Simulation summary

Zr12MnNiTe4 in P-62m by DFT-PBEsol (remark: doubtful: it includes the strain energy of another functional's geometry) → excess enthalpy over a mechanical mixture of P-62m Zr6MnTe2 and P-62m Zr6NiTe2 -8.290 meV/atom